[HSE06] ScHo₃S₆ [R3] (remark: 4f levels left out): calculated minimum direct energy gap = 3.38 eV
[r2SCAN+rVV10] CrKCl₃ [Pnma]: site magnetic moment (max.) = 3.52 μB, magnetic polarization J = 0.40 T, magnitude of the spin polarization at the Fermi level = 100 %, lowest energy among non-FM spin configurations, referenced to FM = 38 meV per magnetic atom
[r2SCAN+U] FeMnF₆ [C2/c]: calculated band gap = 1.28 eV
[r2SCANh] AlScBeS₄ [Pnma]: calculated minimum direct energy gap = 2.42 eV, density ρ = 2.46 g/cm³, formation energy ΔE_cp relative to the most competing phases = 34 meV per atom
[PBE] BeZnS₂ [I-42d]: E_f = -0.93 eV/atom
[PBE] MnNiF₄ [Cmmm]: net magnetization = 0.50 μ_B/atom
[r2SCAN+U] Mo₂FeMgO₈ [C2/c]: site magnetic moment (max.) = 3.41 μB, magnetic polarization J = 0.00 T, lowest energy among non-FM spin configurations, referenced to FM = -4 meV per magnetic atom
[PBE] LaSeBr [P-62m]: E_f = -1.93 eV/atom